First-principles data

crystal, space group, method, remark, "energy of mixing ΔE_mix (reference states: RuCoAl2 and RuNiAl2, both in space group P4/mmm) [meV/atom]"
tetragonal Ru4Co3NiAl8, I4/mmm, AM05, doubtful: it includes the strain energy of another functional's geometry, -5.005
tetragonal Ru4CoNi3Al8, I4/mmm, r2SCAN-L, doubtful: it includes the strain energy of another functional's geometry, -9.226
orthorhombic Ru2CoNiAl4, Cmmm, r2SCAN+rVV10, doubtful: it includes the strain energy of another functional's geometry, -7.733